DFT results

Within r2SCAN+rVV10, initially bare CoSi2(111), ending in a Si-Co-Si trilayer, after adsorbing 0.9 Br per nm² (1.10 nm² cell) (remark: from a provisional projection) is found to have a mean ICOHP of Br–Co pairs for added Br bonded to 1 Co and 1 Si of -1.16 eV, a mean Br–Co ICOBI bond order of added Br atoms bonded to 1 Co and 1 Si of 0.22, a ⟨ICOHP⟩_Br–Si for added Br bonded to 1 Co and 1 Si of -4.64 eV and a mean Br-Si bond order ICOBI for added Br bonded to 1 Co and 1 Si of 0.65.